C6H4BrNO [P21], at 8 GPa by HSE06+D3 => longest distance from C to its first shell of neighbours 1.401 Å, change in volume -28.97 %
C₁₂H₄Cl₄S₄ [#14], pressurized to 3 GPa by r2SCAN+D3(BJ) => longest distance from C to its first shell of neighbours 1.412 Å, change in volume -13.20 %
monoclinic benzene (C₆H₆), pressurized to 1 GPa by HSE06+D3 => longest distance from C to its first shell of neighbours 1.083 Å
C₂N₂Te₂ [#19], pressurized to 2 GPa by HSE06+D3 => longest distance from C to its first shell of neighbours 1.160 Å, change in volume -13.73 %
C₄H₆N₂O₄ [#2], pressurized to 1 GPa by r2SCAN+D3(BJ) => longest distance from C to its first shell of neighbours 1.532 Å, change in volume -4.930 %
C8H4Cl2N2 [C2/c], at 4 GPa by r2SCAN+D3(BJ) => longest distance from C to its first shell of neighbours 1.423 Å, change in volume -16.61 %
C₁₆H₂Br₂F₁₀N₄ [#2], pressurized to 4 GPa by HSE06+D3 => longest distance from C to its first shell of neighbours 1.540 Å, change in volume -17.07 %
C₁₀H₁₀Cl₄N₂Pt [#12], pressurized to 6 GPa by r2SCAN+D3(BJ) => longest distance from C to its first shell of neighbours 1.455 Å, change in volume -16.08 %